Calculated properties

At the r²SCAN+rVV10 level, Ba4SbP2 [I-42d, No. 122] shows a mean Ba Bader volume of 29.0 Å3, a mean Sb Bader volume of 49.9 Å3 and a mean P Bader volume of 41.1 Å3.

At the r2SCAN meta-GGA level, Hf5Co4 [C2/m, No. 12] shows a mean Hf Bader volume of 15.2 Å3 and a mean Co Bader volume of 18.2 Å3.

According to r2SCAN meta-GGA, CoIrCuGe [F-43m, No. 216] has a mean Co Bader volume of 10.7 Å3, a mean Ir Bader volume of 17.8 Å3, a mean Cu Bader volume of 10.1 Å3 and a mean Ge Bader volume of 12.0 Å3.

At the r2SCAN meta-GGA level, Ba2Zn2Si [C2/m, No. 12] shows a mean Ba Bader volume of 31.2 Å3, a mean Zn Bader volume of 29.4 Å3 and a mean Si Bader volume of 31.2 Å3.

At the r²SCAN+U level, Li4Fe3Cr3Nb2O16 [Cm, No. 8] shows a mean Li Bader volume of 3.0 Å3, a mean Fe Bader volume of 7.6 Å3, a mean Cr Bader volume of 7.7 Å3, a mean Nb Bader volume of 9.2 Å3 and a mean O Bader volume of 13.3 Å3.

According to r2SCAN meta-GGA, NiPdTe2 [P-1, No. 2] has a mean Ni Bader volume of 12.2 Å3, a mean Pd Bader volume of 19.1 Å3 and a mean Te Bader volume of 28.7 Å3.

At the r2SCAN meta-GGA level, Ni2Pt6Ga [C2/m, No. 12] shows a mean Ni Bader volume of 10.1 Å3, a mean Pt Bader volume of 16.4 Å3 and a mean Ga Bader volume of 10.1 Å3.

At the r2SCAN meta-GGA level, Ta12O29(AsO4) [C2, No. 5] shows a mean Ta Bader volume of 9.3 Å3, a mean As Bader volume of 7.3 Å3 and a mean O Bader volume of 15.0 Å3.

At the r²SCAN+rVV10 level, Cs3GaSe3 [C2/m, No. 12] shows a mean Cs Bader volume of 40.2 Å3, a mean Ga Bader volume of 14.9 Å3 and a mean Se Bader volume of 42.5 Å3.

At the r2SCAN meta-GGA level, zirconium dodecaboride (ZrB12) [Fm-3m, No. 225] shows a mean Zr Bader volume of 11.9 Å3 and a mean B Bader volume of 7.4 Å3.

According to r2SCAN meta-GGA, Ni2In3 [P-3m1, No. 164] has a mean Ni Bader volume of 14.6 Å3 and a mean In Bader volume of 19.6 Å3.

According to r2SCAN meta-GGA, Ti2Fe3 [I4/mmm, No. 139] has a mean Ti Bader volume of 10.0 Å3 and a mean Fe Bader volume of 15.1 Å3.